| Compound | Symmetry | System | experiment | Method | Remark | Result |
|---|---|---|---|---|---|---|
| VB | - | (001) surface slab, thickness ≈ 9 Å, Ni substituted for the outermost V | - | DFT-PBE | - | density of states within about 0.2 eV of the Fermi energy 0.558 states/eV per atom |
| (11-20)-oriented Ni$_{2}$La$_{2}$I surface | P-6m2, No. 187 | film thickness 4.1 Å | - | DFT-PBEsol | - | E$_{surf}$ 0.99 J/m2 |
| Ga$_{2}$Al$_{10}$C$_{3}$ | C2, No. 5 | - | - | PBE+D3 | - | density of states within about 0.4 eV of the Fermi energy 0.186 states/eV per atom |
| Zn$_{3}$Cd$_{2}$S$_{4}$Se | R3m, No. 160 | - | - | DFT (LDA) | - | calculated E$_{gap}$ 1.18 eV |
| skippenite (Bi$_{2}$Se$_{2}$Te) | - | 2D sheet, 3-layer stack | - | rev-vdW-DF2 | - | electron affinity χ 5.36 eV |
| SnHfSr$_{2}$O$_{6}$ | Pmna, No. 53 | - | - | DFT (r2SCAN) | doubtful: it includes the strain energy of another functional's geometry | heat of formation -3.13 eV atom⁻¹ |
| ordered Hf$_{0.5}$Zr$_{0.5}$Se$_{2}$ | P-3m1, No. 164 | P$_{Se}$ (site 4 of 4), 1/24 substitution | - | DFT-PBE | doubtful: it includes the strain energy of another functional's geometry | energy of substitution 1.93 eV |
| Al$_{2}$GaPSb$_{2}$ | Cm, No. 8 | - | - | DFT-PBEsol | - | V/N 25.7 Å³/atom |
| ScAlN2 | P3m1 | neutral N vacancy (next to 3 Al and 1 Sc), 36-atom cell | - | DFT-PBEsol | - | avg. 1NN radial relaxation around the defect (+ outward, − inward) 0.037 Å; largest displacement magnitude among host-lattice atoms 0.124 Å |
| ZrNbC2 | R-3m | (11-20) surface, 9.6 Å film | - | DFT-PBE | doubtful: it includes the strain energy of another functional's geometry | E$_{surf}$ 3.11 J/m2 |
| ordered Ge$_{0.4375}$Si$_{0.5625}$ | Pm, No. 6 | - | - | DFT-PBEsol | - | cell parameter a 7.833 Å; unit-cell edge length b 3.926 Å; unit-cell parameter c 11.74 Å |
| (11-20)-oriented Zn$_{2}$BeS$_{3}$ surface | P3m1, No. 156 | film thickness 3.7 Å | - | DFT (r2SCAN) | - | electron affinity χ 2.70 eV |
| ordered Cd$_{0.5}$Zn$_{0.5}$Cl$_{2}$ | - | 2D sheet | - | WC | - | ionization potential 7.96 eV |
| MoSeTe | - | 2D sheet | - | HSE06@PBE | doubtful | ionization potential 4.89 eV |
| Pt$_{3}$Pd$_{5}$ | I4/mmm, No. 139 | - | - | SCAN | - | density of states within about 0.4 eV of the Fermi energy 1.470 states/eV per atom |
| (010)-oriented LiB$_{2}$C$_{4}$ surface | Amm2, No. 38 | film thickness 3.9 Å | - | PBEsol+D3 | - | electron work function 5.04 eV |
| ordered PdGe$_{0.5}$Si$_{0.5}$ | Pmc2$_{1}$, No. 26 | - | - | PET-MAD-S 1.6 (machine-learned potential) | - | polycrystalline shear modulus in the Voigt-Reuss-Hill approximation 56.88 GPa; Hill-averaged Young's modulus 149.4 GPa; highest Γ-point phonon frequency of the simulation cell 333.6 cm⁻¹ |
| AlB3N4 | - | sheet | - | DFT (LDA) | - | electron affinity χ 1.71 eV |
| Ti$_{4}$CN$_{3}$ | P4/mmm, No. 123 | - | - | DFT-PBEsol | - | heat of formation -1.71 eV atom⁻¹ |
| ordered Zr$_{0.5}$Ti$_{0.5}$S$_{2}$ | P-3m1, No. 164 | V$_{Zr}^{0}$, 24-atom simulation cell | - | hybrid DFT (HSE06) | doubtful: the moment doesn't fit the electron count, so bands are partly filled on this k-mesh | calculated maximum gap around the Fermi energy 0.222 eV; calculated gap between the highest occupied and lowest unoccupied levels 0.000 eV; total magnetization of the cell 1 μB; highest spin magnetic moment among all atomic sites 0.119 μB |
| SnRh$_{2}$Ir | I4/mmm, No. 139 | - | - | PET-MAD-S 1.6 (machine-learned potential) | - | bulk modulus B$_{0}$ 217 GPa |
| ordered Hf$_{0.75}$Zr$_{0.25}$O$_{2}$ | Amm2, No. 38 | V$_{O}^{0}$ (site 5 of 6), 24-atom simulation cell | - | HSE06@PBE | - | calculated maximum gap around the Fermi energy 3.635 eV; calculated gap between the highest occupied and lowest unoccupied levels 2.263 eV |
| (110)-oriented B2 CoTi surface | - | film thickness 6.3 Å | bulk CoTi (Pm-3m): band gap 0 eV (a metal, no gap) | DFT-PBE | - | calculated E$_{gap}$ 0.00 eV |
| HfSiO4 | F-43m | Ga substituting for Si, 1 in 4 | - | DFT-PBEsol | doubtful: it includes the strain energy of another functional's geometry | energy of substitution 6.16 eV |
| PtPdGeSi | Pmn21 | (100) surface, 8.9 Å film | - | PW91 | - | electron work function 4.77 eV |
| (100)-oriented CdAgLi$_{2}$ surface | F-43m, No. 216 | film thickness 6.9 Å | - | rev-vdW-DF2 | doubtful | density of states within about 0.2 eV of the Fermi energy 0.464 states/eV per atom |
| CoPdNi2 | C2/m | (010) surface, 5.2 Å film | - | DFT-PBE | - | net magnetization 0.93 μ_B/atom |
| hexagonal Na$_{3}$Sb | - | Sr$_{Na}$ (11-fold site), 1/18 substitution | - | DFT-PBEsol | - | cell parameter a 5.342 Å; unit-cell parameter c 9.641 Å; ⟨d$_{NN}$⟩ (dopant site, 11-fold coordination) 3.503 Å; ΔV$_{atom}$/V$_{atom}$ 3.466 % |
| NbTaBi$_{2}$Se$_{8}$ | - | 2D sheet | - | PET-OMAD-S+D3(BJ) (machine-learned potential) | doubtful: the cell and its end members may not have kept one structure | mixing enthalpy ΔH$_{mix}$ with respect to BiTaSe$_{4}$ and BiNbSe$_{4}$ in the same 2D structure -0.478 meV per atom |
| NbTa$_{5}$N$_{6}$ | P-6, No. 174 | V$_{Ta}^{0}$ (site 3 of 4), relative to the pure elements, supercell of 36 atoms | - | DFT-PBEsol | - | energy of formation 4.22 eV |
| (110)-oriented zinc-blende ZnSe surface | F-43m, No. 216 | film thickness 10.0 Å | ionisation energy 6.82 eV ((110) face, photothreshold) | DFT-PBE | - | ionization potential 5.55 eV |
| ordered GeAs$_{0.5}$P$_{0.5}$ | - | Si$_{As}$ (site 3 of 3) in a sheet, x_Si = 16.7% | - | PBE+D3(BJ) | doubtful | electron affinity χ 4.80 eV |